With r2SCAN meta-GGA, we obtain for Li3LaGa2 [#12] a formation energy from the elements of -0.38 eV/atom.
With r2SCAN meta-GGA, we obtain for VPdAu [#59] a formation energy from the elements of -0.24 eV/atom.
Calculations on AgAlO2 [#132] with r2SCAN meta-GGA yield a formation energy from the elements of -1.89 eV/atom.
Calculations on Zn2N [#166] with r2SCAN meta-GGA yield a formation energy from the elements of 0.14 eV/atom.
Calculations on SnMo2O6 [P21/c] with r2SCAN+U+rVV10 yield a formation energy from the elements of -2.03 eV/atom.
Calculations on GeNbO [#113] with r2SCAN meta-GGA yield a formation energy from the elements of -1.46 eV/atom.
Calculations on Cr2Pt4Si [#139] with r2SCAN meta-GGA yield a formation energy from the elements of -0.48 eV/atom.
Calculations on Na2CoO3 [#36] with r2SCAN meta-GGA yield a formation energy from the elements of -1.45 eV/atom.
Calculations on Ba2Sc2Se5 [C2/c] with r2SCAN meta-GGA yield a formation energy from the elements of -2.12 eV/atom.
With r2SCAN meta-GGA, we obtain for Hf5C2 [Cm] a formation energy from the elements of -0.65 eV/atom.
With r2SCAN meta-GGA, we obtain for ScMg2Si2 [#194] a formation energy from the elements of -0.15 eV/atom.
With r2SCAN+rVV10, we obtain for YbCd7Al4As4S8 [#160] a formation energy from the elements of -0.84 eV/atom.
With r2SCAN meta-GGA, we obtain for Zr3Ti2Mn3 [#160] (without spin polarization) a formation energy from the elements of 0.09 eV/atom.
With r2SCAN+U, we obtain for MgV4O10 [P-1] a formation energy from the elements of -2.50 eV/atom.
With r2SCAN+U, we obtain for ZnCo2MnO4 [I-42m] a formation energy from the elements of -1.53 eV/atom.
Calculations on VCu2Zn [#123] with r2SCAN meta-GGA yield a formation energy from the elements of -0.06 eV/atom.
Calculations on FeHfNS2 [#12] with r2SCAN+rVV10 yield a formation energy from the elements of -1.21 eV/atom.
With r2SCAN meta-GGA, we obtain for Pt3C [C2/m] a formation energy from the elements of 0.06 eV/atom.
Calculations on Mo2SiO5 [P-1] with r2SCAN meta-GGA yield a formation energy from the elements of -2.25 eV/atom.
With r2SCAN meta-GGA, we obtain for Cu2Hf2O5 [#2] a formation energy from the elements of -2.61 eV/atom.
With r2SCAN meta-GGA, we obtain for Hf2Ti2VMn6Si [#164] a formation energy from the elements of -0.27 eV/atom.
With r2SCAN meta-GGA, we obtain for Ta3Ni2Ga [#164] a formation energy from the elements of -0.18 eV/atom.
With r2SCAN meta-GGA, we obtain for Sn7Ge3 [#147] a formation energy from the elements of 0.06 eV/atom.
Calculations on MgGa2TiO6 [#2] with r2SCAN+rVV10 yield a formation energy from the elements of -2.69 eV/atom.